ZrO2 with the monoclinic P21/c structure, Gd acceptors on 6.25% of the cation sublattice, O-site vacancies (1.56%) providing charge compensation, clamped to the polar phase's (001) plane at 0% biaxial strain, in its own lowest orientation, one quasi-random Zr30Gd2O63 cell | r2SCAN+rVV10 | volume per cation site: 35.32 Å³ | mean in-plane stress (positive if tensile): -1.4 GPa
1,3-dimethylimidazol-2-ylidene adsorbed on bare Cu(111), coverage 1.14 per nm², intact | r2SCAN+rVV10 | deformation energy of the surface: 0.24 eV | deformation energy of the adsorbate: 0.13 eV | interaction energy of the deformed adsorbate and surface: -2.14 eV | nonlocal dispersion term of the adsorption energy: -0.49 eV
Mo(NtBu)2(NMe2)2 adsorbed on bare W(110), coverage 0.67 per nm², reacted: split into MoC10H24N3 (on W) and C2H6N (on W), 1 Mo-N bond opened | vdW-DF2 (remark: the same calculation in r2SCAN+rVV10 missed its lab check; other products may be lower) | reactive adsorption energy from the gas (negative if exothermic): -3.12 eV
Dy2O3 [Ia-3], B(O) | DFT-HSE06 | distance from the B atom to its nearest neighbour, O (charge +2): 1.40 Å | displacement of the B atom from the lattice site (charge +2): 2.33 Å | distance from the B atom to its nearest neighbour, O (charge 0): 1.48 Å | displacement of the B atom from the lattice site (charge 0): 1.67 Å | distance from the B atom to its nearest neighbour, O (charge -1): 1.59 Å | displacement of the B atom from the lattice site (charge -1): 1.65 Å
Si(110), with one H on each top Si atom, reaction Si-H* + SiH4 → Si-SiH3* + H2, 1.25 nm² cell | HSE06-D3(BJ)//r2SCAN+rVV10 (remark: r2SCAN+rVV10 missed its lab check on barriers; a lower path may exist) | activation barrier (from the adsorbed state): 2.55 eV | transition-state energy (relative to the separated reactants): 2.33 eV
a-InGaO (In:Ga = 3:1), O atom (bonded to 3 In; to 4 In without the defect; 3.43 Å from the defect) at an O vacancy (charge 0; the missing O was bonded to 1 In and 2 Ga; nearest metals Ga at 1.5 Å, In at 1.9 Å, Ga at 2.4 Å, Ga at 2.7 Å and Ga at 3.5 Å) | DFT-r2SCAN (remark: such values missed their lab check; a learned potential made the glass) | quadrupole coupling C_Q of ¹⁷O: 2.99 MHz | field-gradient asymmetry η: 0.14
In-substituted wurtzite Al0.67Sc0.33N (12.5% cation-site substitution), stress-free, one quasi-random Al26Sc16In6N48 cell | DFT-r2SCAN (remark: not checked against measurements) | lattice constant a: 3.314 Å | lattice constant c: 5.114 Å
gaseous OsI, name: osmium monoiodide | CCSD(T)//ωB97X-D3(BJ) (remark: not checked against measurements; includes a large, rough spin-orbit shift; not a one-electron transition, so may not be a spectrum's first strong band; probably a little low, as the bonds to iodine come out too short) | vertical electron affinity: 1.82 eV | anion vertical detachment energy: 2.14 eV